{"formula": "Y2O3", "case": "Si migration by the interstitial mechanism, bixbyite, charge +4", "xc": "RPA+ on r2SCAN's orbitals", "remark": "this method missed its lab check", "Em (3D) [eV]": 2.98}
{"formula": "SrIr2P2", "sg": "P3221", "case": "(10-11) surface, ending in half a plane of Ir over P, Ir and P", "xc": "r²SCAN", "work function Φ [eV]": 4.14}
{"formula": "monoclinic HfO2", "case": "complex of substitutional scandium on the hafnium site and substitutional strontium on the hafnium site", "xc": "HSE06", "remark": "the host may rearrange around Sc_Hf–Sr_Hf(-1)", "metastable (1-/2-) charge transition level above the VBM [eV]": 1.72, "metastable (1-/2-) charge transition level below the CBM [eV]": 3.97}
{"formula": "RuSrO3", "sg": "I4/mcm, #140", "case": "isolated Sb impurity", "xc": "r²SCAN", "remark": "it replaces Ru; with a chemical potential of -1.12 eV for the replaced atom", "solution energy relative to the elemental solute [eV]": -2.09}